bare Ru(0001), surface Ru atom (bonded to 9 Ru, and to Ru of the adsorbate; level with the adsorbate-free surface's top heavy atom; one of 2 alike) beside intact adsorbed RuCp2, coverage 0.99 per nm² / r²SCAN ΔSCF on r²SCAN+rVV10 geometries (remark: its lab check passed, but had no case like this; partly dissociated, with a bond stretched by over 18%) / Ru 3d5/2 binding energy (referenced to the Fermi level, calibrated to one measured line): 279.74 eV / Ru 3d5/2 core-level shift with respect to the substrate line: -0.26 eV / initial-state term of ΔE_B(Ru 3d5/2) relative to the substrate line: -0.18 eV / Ru 3d5/2 core-level shift from the substrate line (final-state part only): -0.08 eV